First-principles data

Compound	Space group	Functional	Remark	Magnetic moment per atom [μ_B/atom]
BiCu2O10Sr4Tl	I4/mmm, tetragonal	r2SCAN	the magnetic order is undecided	0.05
GdBi2	P4/nmm	r2SCAN	-	0.00
O10Si3Ti2	Fdd2, orthorhombic	r2SCAN	-	0.00
Ba2IP	R-3m, rhombohedral	r2SCAN+rVV10	-	0.00